clean Si(001)-2×1, band of the P-H stretch of PH2 bonded to Si (2 modes per cell) at the reacting site after the step PH3(g) → PH2* + H* (at the two atoms of one dimer (bare Si and bare C)), 2.4 nm² cell | DFT-PBEsol (remark: the product may have lower forms) | harmonic wavenumber (intensity-weighted mean): 2268 cm-1
(101) surface of α-cristobalite SiO2 with 4.9 NH2 groups per nm², band of the Si-N stretch of NH2 bonded to Si (mixed with the motion of the slab's own bonds; rock of NH2 bonded to Si; 2 modes per cell) at the reacting site before the step N-H* + HfCl4 → N-HfCl3* + HCl, 1.6 nm² cell | HSE06-D3(BJ) (remark: such values missed their lab check in r2SCAN+rVV10; one of several forms of this termination) | harmonic wavenumber (intensity-weighted mean): 902 cm-1
2H-WSe2, H_i–P_Se center, 2H polytype, at the measured lattice, charge 0, C3v symmetry, local vibrational mode: the 2nd highest of 4, a bend or wag of H across its bond to P, 2-fold degenerate | DFT-HSE06 | harmonic wavenumber: 650 cm-1
(0001)-oriented β-Si3N4 with 6.0 NH2 and 6.0 NH surface species per nm², band of the N-H stretch of weakly hydrogen-bonded NH2 bonded to Hf and Si (the higher in wavenumber of 2 such; one mode per cell) at the reacting site after the step N-HfCl3* + NH3 → N-HfCl2(NH2)* + HCl (earlier: HfCl4 binds at N-H and loses Cl as HCl), 1.5 nm² cell | r2SCAN+rVV10 (remark: such values missed their lab check in r2SCAN+rVV10; the product may have lower forms) | harmonic wavenumber: 3517 cm-1 | harmonic wavenumber with D in place of H: 2580 cm-1
m-ZrO2, H_i–Nb_Zr center, charge 0, C1 symmetry, local vibrational mode: the 3rd highest of 3 | DFT-r2SCAN | harmonic wavenumber: 986 cm-1
rutile SnO2 (P42/mnm), C_O, charge +2, C1 symmetry, local vibrational mode: the highest of 3, mainly a stretch of O-C | RPBE at r2SCAN's lattice (remark: its lab check passed, but had no case like this) | harmonic wavenumber: 1362 cm-1
4H-SiC (P63mc), H_i–V_Si center, 4H polytype, charge -3, Cs symmetry, local vibrational mode: the 3rd highest of 3 found about its light atoms, a bend or wag of H across its bond to C | RPBE at r2SCAN's lattice (remark: further local modes may be missing) | harmonic wavenumber: 991 cm-1
hydroxylated monoclinic HfO2(-111), with 2.3 terminal OH and 2.3 bridging OH per nm², band of the Mo-Cl stretch of Cl bonded to Mo (mixed with the skeletal bend at Hf bonded to seven O; 2 modes per cell) at the reacting site after the step O-H* + MoO2Cl2 → O-MoO2Cl* + HCl, 1.3 nm² cell | DFT-PBEsol (remark: such values missed their lab check in r2SCAN+rVV10; the product may have lower forms; less sure, as it couples to atoms that were held) | harmonic wavenumber (intensity-weighted mean): 414 cm-1
diamond-cubic Ge, P_Ge–N_Ge center, at the measured lattice, charge 0, C3v symmetry, local vibrational mode: the 2nd highest of 3, 2-fold degenerate | DFT-PBEsol | harmonic wavenumber (64-site cell, one k-point): 343 cm-1
gaseous AsFCl⁺, singlet, cation of: chlorofluoroarsenic | ωB97X-D3(BJ) | harmonic wavenumber (mode 1 of 3 in ascending order): 254 cm-1 | harmonic wavenumber (mode 2 of 3 in ascending order): 537 cm-1 | harmonic wavenumber (mode 3 of 3 in ascending order): 810 cm-1
MgO (Fm-3m), H_i–V_Mg center, charge -1, C4v symmetry, local vibrational mode: the highest of 2, mainly a stretch of O-H | PBEsol at r2SCAN's lattice | harmonic wavenumber: 3301 cm-1
hydroxylated (0001) surface of α-Al2O3 at a bridging OH coverage of 15.3 nm⁻², band of the bend of OH bonded to two Al and Mo (2 modes per cell) at the reacting site after the step O-H* + O-MoF5* → (O)2MoF4* + HF (earlier: MoF6 binds at O-H and loses F as HF), 1.4 nm² cell | r2SCAN+rVV10 (remark: such values missed their lab check in r2SCAN+rVV10; the product may have lower forms; less sure, as it couples to atoms that were held) | harmonic wavenumber (intensity-weighted mean): 688 cm-1
gaseous RuOI2⁺, doublet, cation of: diiodooxoruthenium | ωB97X-D3(BJ) | harmonic wavenumber (mode 1 of 6 in ascending order): 65 cm-1 | harmonic wavenumber (mode 2 of 6 in ascending order): 85 cm-1 | harmonic wavenumber (mode 3 of 6 in ascending order): 185 cm-1 | harmonic wavenumber (mode 4 of 6 in ascending order): 252 cm-1 | harmonic wavenumber (mode 5 of 6 in ascending order): 337 cm-1 | harmonic wavenumber (mode 6 of 6 in ascending order): 1146 cm-1
zincblende GaAs (F-43m), H_i–Si_As center, charge 0, nearly C3v symmetry, local vibrational mode: the 2nd highest of 6, an asymmetric Ga-Si-Ga stretch | RPBE at r2SCAN's lattice | harmonic wavenumber (64-site cell, one k-point): 431 cm-1
clean Si0.5Ge0.5(001)-2×1, band of the umbrella of SiH3 bonded to Si (one mode per cell) at the reacting site after the step SiH4(g) → SiH3* + H* (at the two atoms of one dimer (bare Si and bare Si)), 2.5 nm² cell | r2SCAN+rVV10 (remark: the product may have lower forms) | harmonic wavenumber: 858 cm-1 | harmonic wavenumber with D in place of H: 639 cm-1
amorphous InGaZnO4 with 6.9 OH per nm², band of the bend of OH bonded to Ga and In (the 3rd highest in wavenumber of 3 such; 2 modes per cell), 1.2 nm² cell | DFT-PBEsol (remark: such values missed their lab check in r2SCAN+rVV10; one small patch, and a learned potential made the glass) | harmonic wavenumber (intensity-weighted mean): 810 cm-1